crystal & symmetry & system & theory & result \\
\hline
clinopyroxene manganese metagermanate & - & at 300 K & r2SCAN+U & size of cubic forces relative to harmonic forces in per cent for classical thermal motion 16; 100 × τ$_{4ph}$⁻¹/τ$_{total}$⁻¹ for heat-carrying modes 6; percentage of κ$_{lat}$ carried by phonon coherences 9 \\
cubic Ba$_{6}$HfO$_{8}$ & Fm-3m & - & DFT-r2SCAN & formation enthalpy -3.00 eV atom⁻¹ \\
tetragonal Pd$_{5}$SnP & P4/mmm & - & DFT-r2SCAN & ρ(300 K) 20.0 μΩ·cm \\
titania(B) & C2/m & - & DFT-r2SCAN & specific heat at constant volume at 298 K 0.689 J/(g K) \\
rhombohedral NaTbS$_{2}$ & R-3m & at 300 K & DFT-r2SCAN & phonon thermal conductivity (κ$_{ph}$) 4.1 W m-1 K-1; lattice thermal conductivity κ$_{l}$ in the absence of isotopic disorder 4.1 W m-1 K-1; phonon thermal conductivity κ$_{ph}$ in grains of size 100 nm 3.0 W m-1 K-1; phonon thermal diffusivity 2.4 mm²/s; volumetric heat capacity at constant volume 1.70 MJ/(m³ K); specific-heat-weighted anharmonic phonon linewidth in percent of frequency 2.1 \\
monoclinic Y$_{2}$Si$_{4}$CN$_{6}$ & P2$_{1}$/c & - & DFT-r2SCAN & F$_{vib}$(50 K) 96 meV/atom; F$_{vib}$(100 K) 95 meV/atom; F$_{vib}$(200 K) 89 meV/atom; F$_{vib}$(298 K) 79 meV/atom; F$_{vib}$(600 K) 16 meV/atom; F$_{vib}$(1000 K) -119 meV/atom \\
monoclinic BaYInO$_{4}$ & P2$_{1}$/c & at 600 K & DFT-r2SCAN & κ$_{L}$ along a in a single 100 nm grain 1.7 W m-1 K-1; lattice thermal conductivity along the b axis within a single 100 nm grain 1.6 W m-1 K-1; phonon thermal conductivity in the c direction inside one 100 nm grain 1.7 W m-1 K-1 \\
rhombohedral CdAl$_{4}$As$_{4}$S & R3m & electrons & r2SCAN+SOC & peak relaxation-time-normalized power factor at 300 K 9.6 ×10¹⁰ W/(m K² s); peak relaxation-time-normalized power factor at 600 K 25 ×10¹⁰ W/(m K² s); peak relaxation-time-normalized power factor at 900 K 42 ×10¹⁰ W/(m K² s) \\
hexagonal Ba$_{3}$Sc$_{2}$TeO$_{9}$ & P6$_{3}$mc & - & DFT-r2SCAN & formation enthalpy -2.98 eV atom⁻¹ \\
tetragonal Pb$_{2}$InI$_{5}$ & I4/mcm & - & r2SCAN+rVV10 & averaged Pb self-IFC 38 N/m; averaged In self-IFC 6 N/m; averaged I self-IFC 40 N/m \\
orthorhombic sodium pentasulfide & Pnma & - & r2SCAN+SOC & intrinsic σ/τ at 900 K 4.7e-05 ×10¹⁸ per Ω m s \\
triclinic Co$_{3}$Cr$_{4}$(PO$_{4}$)$_{6}$ & P-1 & - & r2SCAN+U and HSE06 & frequency of the strongest IR mode 908 cm^-1; I$_{IR}$ of the strongest band 5943 km/mol; infrared intensity sum 32956 km/mol; highest polar longitudinal optical phonon frequency 1273 cm^-1 \\
tetragonal LaBiOS$_{2}$ & P4/nmm & - & DFT-HSE06 & high-frequency dielectric constant 10.8; refractive index n 3.28; birefringence magnitude 1.081; R (below E$_{g}$) 0.284; electronic polarizability α$_{e}$ 20.7 Å³ per formula unit \\
inverse spinel cobalt gallate & Imma & at 300 K & r2SCAN+U & phonon frequency at 50% of cumulative κ$_{lat}$ (grain size 100 nm) 110 cm^-1; phonon frequency at 90% of cumulative κ$_{lat}$ (grain size 100 nm) 270 cm^-1 \\
rutile-type calcium bromide & - & - & DFT-HSE06 & high-frequency dielectric constant 2.95; refractive index n 1.72; birefringence magnitude 0.021; R (below E$_{g}$) 0.070; electronic polarizability α$_{e}$ 9.30 Å³ per formula unit \\
monoclinic La$_{2}$MoO$_{6}$ & P2$_{1}$/c & - & DFT-r2SCAN & averaged La self-IFC 177 N/m; averaged Mo self-IFC 548 N/m; averaged O self-IFC 179 N/m \\